crystal & symmetry & system & method & remark & conduction-band effective mass [m_e] & experimental value \\
\hline
C18H12N2S2 & P-1 & - & rVV10 & - & 2.94 & - \\
wurtzite GaP & P6₃mc & - & DFT-r2SCAN & doubtful & 0.19 & GaP (zincblende, F-43m): electron mass = 0.35 m_e (X minimum) \\
monoclinic LaCN₂Cl & P2₁/m & -2.4% biaxial strain in the (001) plane & revTPSS & - & 1.45 & - \\
triclinic Ge₃PO₄F₃ & P1 & - & DFT-PBEsol & doubtful & 1.29 & - \\
BeHg2SSe2 & Cmc21 & - & DFT-HSE06 & - & 0.13 & - \\
triclinic C₁₂H₄F₄Cl₂Se₂ & P1̄ & - & r2SCAN+D3(BJ)+SOC & doubtful & 3.96 & - \\
trigonal Bi₂Te₃ & P3̄m1 & +1% biaxial strain in the (0001) plane & DFT (LDA) & - & 0.10 & unstrained Bi2Te3 (tetradymite, R-3m): electron mass = 0.58 m_e (density-of-states) \\
tetragonal HfTiN₂O & I4mm & - & MS-B86bl & doubtful & 0.34 & - \\
orthorhombic Ga₄AlP₂As₃ & Imm2 & +2.4% biaxial strain in the (010) plane, other dimensions held & DFT-r2SCAN & - & 0.08 & - \\
tetragonal NbNO₅ & P4/nmm & - & DFT-r2SCAN & - & 0.81 & - \\
coesite (SiO₂) & - & +0.8% biaxial strain in the (010) plane & N12 & - & 0.51 & SiO2 (amorphous): electron mass = 0.5 m_e (film, tunnelling effective mass, thermally grown thin oxide, Fowler-Nordheim tunnelling) \\
InGaS3 & Cmc21 & +0.5% uniaxial strain along [001] & rev-vdW-DF2 & - & 0.19 & - \\
monoclinic C₃H₉Br₂IS & C2/c & - & AM05 & doubtful & 3.64 & - \\
monoclinic NaLiV₂Se₃S & C2/m & -1.5% biaxial strain in the (001) plane & DFT-PBEsol & doubtful: the gap is so narrow that the bands may be inverted & 0.85 & - \\
cubic IrBiSe & P2₁3 & -1.6% uniaxial strain along [111] & DFT-r2SCAN & - & 0.26 & - \\
triclinic C₁₀H₆S₂ & P1̄ & at 0.5 GPa & DFT (LDA) & - & 1.51 & - \\
hexagonal PbTe & P6₃mc & on the lattice of HgTe & WC & doubtful: the gap is so narrow that the bands may be inverted & 0.44 & unstrained PbTe (halite, Fm-3m): electron mass = 0.21 m_e (density-of-states) \\
orthorhombic ordered Cd₀.₆Hg₀.₄S & Imm2 & - & DFT-r2SCAN & - & 0.09 & - \\
rhombohedral Rb₂CaSe₂O₈ & R3̄m & -1.5% biaxial strain in the (0001) plane & TASK & - & 0.68 & - \\
monoclinic ScSb₃Se₄Te₂ & Cm & -3% uniaxial strain along [010], other dimensions held & r2SCAN+D3(BJ) & - & 0.33 & - \\
La₂Zr₂O₇ pyrochlore & - & +1.2% biaxial strain in the (111) plane & DFT-PBEsol & - & 0.98 & - \\
Be2Zn3Se2Te3 & R3m & - & SCAN & - & 0.18 & - \\
Mg2GeO4 & Fd-3m & at 2.5 GPa & DFT-PBEsol & - & 0.33 & - \\
C₃NH₅Br & - & 2D slab & mBEEF & doubtful & 8.35 & - \\
cubic SiBr₄ & I4̄3m & - & rev-vdW-DF2 & - & 1.25 & - \\
monoclinic La₂TaNbN₄O₂ & Pm & - & DFT-PBEsol & - & 0.72 & - \\
cubic Pb₂HfZrO₆ & Fm3̄m & on the lattice of Pb2HfTiO6 & DFT-PBEsol & - & 0.25 & - \\
triclinic C₆H₆N₂O₂Te & P1̄ & at 1 GPa & rVV10 & - & 2.11 & - \\
triclinic C₆Al₂Cl₁₀N₂S₄ & P1̄ & - & HSE06+D3(BJ) & - & 2.32 & - \\
trigonal NaAlS₂ & P3̄m1 & - & DFT-r2SCAN & - & 0.48 & - \\
Si & C2/m & +3.6% biaxial strain in the (010) plane & rSCAN & doubtful & 0.26 & unstrained Si (phase not stated): electron mass = 0.19 m_e (lowest value of the anisotropic mass) \\
triclinic Zn₆S₂Te₃Se & P1 & at 1 GPa & BEEF-vdW & - & 0.12 & - \\